Q: What does r2SCAN+rVV10 give for C14H24Cu2O18 (P-1)?
A: The rigidity modulus is 12.7 GPa, the Young's modulus E is 32.1 GPa, the Poisson coefficient is 0.27, the crystal density is 1.97 g/cm³, the bulk modulus is 21.6 GPa and the A^U is 1.1.

Q: What does r2SCAN+rVV10 give for InSbF4 (P21/c)?
A: The rigidity modulus is 5.2 GPa, the Young's modulus E is 14.2 GPa, the Poisson coefficient is 0.37, the crystal density is 4.95 g/cm³, the bulk modulus is 15.7 GPa and the A^U is 5.3.

Q: What does r²SCAN give for CaZrZn2 (P4/mmm)?
A: The rigidity modulus is 37.9 GPa, the Young's modulus E is 95.4 GPa, the Poisson coefficient is 0.26, the crystal density is 5.20 g/cm³, the bulk modulus is 66.2 GPa and the A^U is 0.91.

Task: estimate the r2SCAN+rVV10 result for Cu3InTe4 (P-4m2).
Answer: rigidity modulus 14.5 GPa, Young's modulus E 40.1 GPa, Poisson coefficient 0.38, crystal density 6.26 g/cm³, bulk modulus 58.1 GPa and A^U 1.3

Task: estimate the r²SCAN result for V6RuRh (Cmmm).
Answer: rigidity modulus 91.7 GPa, Young's modulus E 243 GPa, Poisson coefficient 0.33, crystal density 8.02 g/cm³, bulk modulus 235 GPa and A^U 0.53

Task: estimate the r2SCAN+U result for Ag7FeF12 (R-3).
Answer: rigidity modulus 10.9 GPa, Young's modulus E 30.9 GPa, Poisson coefficient 0.41, crystal density 5.96 g/cm³, bulk modulus 54.2 GPa and A^U 0.64

Task: estimate the r²SCAN result for Ti4NbN5 (C2/m).
Answer: rigidity modulus 188 GPa, Young's modulus E 468 GPa, Poisson coefficient 0.24, crystal density 6.04 g/cm³, bulk modulus 301 GPa and A^U 0.26

Q: What does r²SCAN give for La3ScMg2 (P4/mmm)?
A: The rigidity modulus is 18.7 GPa, the Young's modulus E is 47.5 GPa, the Poisson coefficient is 0.27, the crystal density is 4.48 g/cm³, the bulk modulus is 34.5 GPa and the A^U is 2.9.

Task: estimate the r²SCAN result for Ta3Nb4Ni6 (R-3m).
Answer: rigidity modulus 99.3 GPa, Young's modulus E 259 GPa, Poisson coefficient 0.30, crystal density 11.3 g/cm³, bulk modulus 220 GPa and A^U 0.11

Task: estimate the r²SCAN result for Mg7(HAsO4)4(AsO4)2 (P-1).
Answer: rigidity modulus 51.1 GPa, Young's modulus E 130 GPa, Poisson coefficient 0.27, crystal density 3.65 g/cm³, bulk modulus 93.5 GPa and A^U 0.23

Task: estimate the r²SCAN result for ZrIrSi2 (Cmcm).
Answer: rigidity modulus 47.5 GPa, Young's modulus E 131 GPa, Poisson coefficient 0.38, crystal density 8.72 g/cm³, bulk modulus 169 GPa and A^U 0.97

Task: estimate the r2SCAN+U result for K4Ni3O6 (P1).
Answer: rigidity modulus 18.4 GPa, Young's modulus E 48.2 GPa, Poisson coefficient 0.31, crystal density 3.37 g/cm³, bulk modulus 40.8 GPa and A^U 1.8